DFT results

| compound | space group | experiment | method | remark | magnetic moment [Bohr magnetons per atom] |
|---|---|---|---|---|---|
| AuScCl4 | No. 15 | - | r²SCAN+rVV10 | - | 0.00 |
| PtS | P42/mmc | - | r²SCAN | - | 0.00 |
| LuI2Br | P-1 | - | r²SCAN+rVV10 | - | 0.00 |
| ThBeSi | No. 129 | - | r²SCAN+rVV10 | - | 0.00 |
| Cu2ZrS4 | No. 164 | - | r²SCAN | - | 0.00 |
| NaAgRh2O4 | No. 10 | - | r²SCAN | - | 0.00 |
| Ge2SbTe2 | No. 139 | - | r²SCAN | - | 0.00 |
| TlCrS2 | No. 166 | TlCrS2 (phase not stated): saturation moment per atom 0.497 μB (powder, 3 K) | r²SCAN | the magnetic order is undecided | 0.75 |